DFT results

Formula  Space group  System  Functional  Remark  Result
Hf3TaS5Te3  P3m1, #156  -  LDA  doubtful: it includes the strain energy of another functional's geometry  formation energy from the elements -1.2 eV atom⁻¹
C2H7ClN4O5  P2_1/c, #14  under an applied pressure of 6 GPa  HSE06+D3(BJ)  -  mean atomic volume 8 Å^3/atom
RuW3Ni2Co2Al8  Fmmm, #69  -  r²SCAN+rVV10  -  theoretical bandgap energy 0.0 eV
Ag2TiS3  Cmc2_1, #36  -  PBEsol+DMFT  -  largest local d moment surviving at long times in the paramagnet 0.000 μ_B; maximum instantaneous local moment of a d shell 1.486 μ_B
V3GeN2  P6_3/mmc, #194  at the lattice parameters of Ti3GeN2  PBEsol+DMFT  -  theoretical bandgap energy 0.0 eV
WV2C  Cmcm  -  r²SCAN+rVV10  -  mean density of states in a window of roughly ±0.2 eV centred on EF 0.451 states/eV per atom
Cs2YScSe4  P-3m1  -  GGA-PBEsol  -  lowest zone-center optical phonon frequency (negative if imaginary) 38.92 cm^-1; average high-frequency dielectric constant 6.388; n∞ (orientational average) 2.527; birefringence (ne − no) -0.251
C2Cl4N3P  Cmcm, #63  (010) in-plane biaxial strain of +1.5%  rVV10  -  mean atomic volume 19 Å^3/atom